First-principles data

Q: What does Boltzmann equation in r2SCAN give for LiReN₂ [P6₃/mmc] (temperature: 300)?
A: The mean lattice thermal conductivity at 300 K by the Boltzmann equation in r2SCAN is 52.07 W/(m K).

Q: What does Boltzmann equation in r2SCAN+rVV10 give for Ca₂HgF₆ [P3̄m1] (temperature: 300)?
A: The mean lattice thermal conductivity at 300 K by the Boltzmann equation in r2SCAN is 3.55 W/(m K).

Q: What does Boltzmann equation in r2SCAN+rVV10 give for TaOBr₂ [Pmmn] (temperature: 300)?
A: The mean lattice thermal conductivity at 300 K by the Boltzmann equation in r2SCAN is 8.04 W/(m K), the lattice thermal conductivity in its worst direction at 300 K by the Boltzmann equation in r2SCAN is 0.64 W/(m K), the ratio of the lattice thermal conductivity in r2SCAN with dispersion forces at 300 K in the best direction to that in the worst is 20.0, the mean width of the phonons, as a share of their frequency, in r2SCAN with dispersion forces at 300 K is 1.6 % and the share of the lattice thermal conductivity that is tunnelling between modes at 300 K by the Boltzmann equation in r2SCAN is 3 %.

Q: What does Boltzmann equation in r2SCAN give for Li₃PdO₂F [Pmmm] (temperature: 300)?
A: The mean lattice thermal conductivity at 300 K by the Boltzmann equation in r2SCAN is 6.44 W/(m K), the lattice thermal conductivity in r2SCAN at 300 K in the worst direction is 4.58 W/(m K), the ratio of the lattice thermal conductivity in r2SCAN at 300 K in the best direction to that in the worst is 2.0, the mean width of the phonons, as a share of their frequency, in r2SCAN at 300 K is 5.6 % and the share of the lattice thermal conductivity that is tunnelling between modes at 300 K by the Boltzmann equation in r2SCAN is 7 %.

Task: estimate the Boltzmann equation in r2SCAN+D4 result for AlGeTe3 [P-31m].
Answer: mean lattice thermal conductivity at 300 K by the Boltzmann equation in r2SCAN 3.75 W/(m K), lattice thermal conductivity in its worst direction at 300 K by the Boltzmann equation in r2SCAN 0.94 W/(m K) and share of the lattice thermal conductivity that is tunnelling between modes at 300 K by the Boltzmann equation in r2SCAN 4 %

Task: estimate the Boltzmann equation in r2SCAN result for CaPbO3 [Cmcm] (temperature: 300).
Answer: mean lattice thermal conductivity at 300 K by the Boltzmann equation in r2SCAN 6.05 W/(m K)

Task: estimate the Boltzmann equation in r2SCAN+rVV10 result for ordered Ga₀.₅Al₀.₅Sb [R3m].
Answer: mean lattice thermal conductivity at 300 K by the Boltzmann equation in r2SCAN 40.06 W/(m K) and lattice thermal conductivity in r2SCAN with dispersion forces at 300 K in grains of 50 nm 7.5 W/(m K)

Q: What does Boltzmann equation in r2SCAN+rVV10 give for CsAgZnTe2 [P21/c] (temperature: 300)?
A: The mean lattice thermal conductivity at 300 K by the Boltzmann equation in r2SCAN is 0.47 W/(m K), the lattice thermal conductivity in its worst direction at 300 K by the Boltzmann equation in r2SCAN is 0.42 W/(m K), the ratio of the best direction's lattice thermal conductivity to the worst's at 300 K by the Boltzmann equation in r2SCAN is 1.26, the mean width of the phonons, as a share of their frequency, in r2SCAN with dispersion forces at 300 K is 5.0 % and the share of the lattice thermal conductivity that is tunnelling between modes in r2SCAN with dispersion forces at 300 K is 35 %.

Task: estimate the Boltzmann equation in r2SCAN result for Ce₂N₂Te [I4/mmm] (temperature: 300).
Answer: mean lattice thermal conductivity at 300 K by the Boltzmann equation in r2SCAN 8.29 W/(m K)

Task: estimate the Boltzmann equation in r2SCAN result for DyScOS₂ [P4/nmm] (temperature: 300).
Answer: mean lattice thermal conductivity at 300 K by the Boltzmann equation in r2SCAN 7.60 W/(m K), lattice thermal conductivity in r2SCAN at 300 K in the worst direction 1.43 W/(m K), ratio of the lattice thermal conductivity in r2SCAN at 300 K in the best direction to that in the worst 7.5, mean width of the phonons, as a share of their frequency, in r2SCAN at 300 K 1.5 % and share of the lattice thermal conductivity that is tunnelling between modes at 300 K by the Boltzmann equation in r2SCAN 2 %

Task: estimate the Boltzmann equation in r2SCAN result for Ba(N₃)Cl [P2₁/m].
Answer: mean lattice thermal conductivity at 300 K by the Boltzmann equation in r2SCAN 1.81 W/(m K)

Q: What does Boltzmann equation in r2SCAN give for La2MgGeO6 [R-3] (temperature: 300, grain: 20)?
A: The mean lattice thermal conductivity at 300 K by the Boltzmann equation in r2SCAN is 3.02 W/(m K), the lattice thermal conductivity in its worst direction at 300 K by the Boltzmann equation in r2SCAN is 2.71 W/(m K), the ratio of the best direction's lattice thermal conductivity to the worst's at 300 K by the Boltzmann equation in r2SCAN is 1.34, the mean width of the phonons, as a share of their frequency, at 300 K by the Boltzmann equation in r2SCAN is 2.9 %, the share of the lattice thermal conductivity that is tunnelling between modes at 300 K by the Boltzmann equation in r2SCAN is 13 % and the lattice thermal conductivity in r2SCAN at 300 K in grains of 20 nm is 2.2 W/(m K).

Q: What does Boltzmann equation in r2SCAN give for Zn₂Ga₂Te₅ [Imm2] (temperature: 300, grain: 50)?
A: The mean lattice thermal conductivity at 300 K by the Boltzmann equation in r2SCAN is 4.42 W/(m K) and the lattice thermal conductivity in r2SCAN at 300 K in grains of 50 nm is 2.3 W/(m K).

Task: estimate the Boltzmann equation in r2SCAN+rVV10 result for SrCdSnSe₄ [Ama2].
Answer: mean lattice thermal conductivity at 300 K by the Boltzmann equation in r2SCAN 1.01 W/(m K)

Task: estimate the Boltzmann equation in r2SCAN result for AlRhO₃ [P6₃/mmc] (temperature: 300, grain: 20).
Answer: mean lattice thermal conductivity at 300 K by the Boltzmann equation in r2SCAN 98.93 W/(m K) and lattice thermal conductivity in r2SCAN at 300 K in grains of 20 nm 19.4 W/(m K)

Q: What does Boltzmann equation in r2SCAN+D4 give for La₂GeBr₂ [R3̄m] (temperature: 300)?
A: The mean lattice thermal conductivity at 300 K by the Boltzmann equation in r2SCAN is 4.11 W/(m K).

Q: What does Boltzmann equation in r2SCAN give for ThNF [R3̄m] (temperature: 300)?
A: The mean lattice thermal conductivity at 300 K by the Boltzmann equation in r2SCAN is 8.44 W/(m K).

Q: What does Boltzmann equation in r2SCAN give for beta-PtO₂ (temperature: 300)?
A: The mean lattice thermal conductivity at 300 K by the Boltzmann equation in r2SCAN is 124.58 W/(m K).

Task: estimate the Boltzmann equation in r2SCAN+rVV10 result for Ba₃MoO₃N₂ [Fmm2] (temperature: 300).
Answer: mean lattice thermal conductivity at 300 K by the Boltzmann equation in r2SCAN 1.23 W/(m K)

Task: estimate the Boltzmann equation in r2SCAN result for Na₂InO₂F [Pmmn].
Answer: mean lattice thermal conductivity at 300 K by the Boltzmann equation in r2SCAN 8.18 W/(m K)

Q: What does Boltzmann equation in r2SCAN give for Ca₃Ir(CN)₃ [P6₃/m] (temperature: 300)?
A: The mean lattice thermal conductivity at 300 K by the Boltzmann equation in r2SCAN is 2.25 W/(m K).

Q: What does Boltzmann equation in r2SCAN+U give for SrNiCo₂O₆ [C2/m] (temperature: 300)?
A: The mean lattice thermal conductivity at 300 K by the Boltzmann equation in r2SCAN is 32.65 W/(m K).

Q: What does Boltzmann equation in r2SCAN give for La₄Y₂O₆Te₃ [I4/mmm] (temperature: 300)?
A: The mean lattice thermal conductivity at 300 K by the Boltzmann equation in r2SCAN is 4.47 W/(m K) and the share of the lattice thermal conductivity that is tunnelling between modes at 300 K by the Boltzmann equation in r2SCAN is 5 %.

Q: What does Boltzmann equation in r2SCAN give for Cs3NaGe4 [Cmcm] (temperature: 300)?
A: The mean lattice thermal conductivity at 300 K by the Boltzmann equation in r2SCAN is 0.33 W/(m K).